Calculations on a two-dimensional (2D) nanosheet of S2 Zr1 (isotropic in-plane strain of +1.5%) with DFT (PBEsol) (remark: without LO-TO splitting) yield a maximum zone-center phonon frequency (no LO-TO splitting) of 331 cm^-1.